Simulation summary

Na2Cd2AsP [P-4m2] / PET-OMAD-S (machine-learned potential) / E_f -0.30 eV per atom
CsMg4SbBi2 [P4/mmm] / PBEsol / E_f -0.43 eV per atom
SrMg2Nb2O8 [R3m] / PBEsol / E_f -2.61 eV per atom
La2Au6Zn [P-3m1, #164] / PBEsol / E_f -0.59 eV per atom
SrLuF5 [C2/c] / PET-MAD-S 1.6 (machine-learned potential) / E_f -4.38 eV per atom
PbGe2SeTe2 [I4/mmm, #139] / vdW-DF-cx (remark: doubtful: it includes the strain energy of another functional's geometry) / E_f -0.22 eV per atom
GeCl2F3I [Cmce, #64] / rVV10 / E_f -1.47 eV per atom
Bi3NbO7 [C2221, #20] / PBEsol / E_f -1.81 eV per atom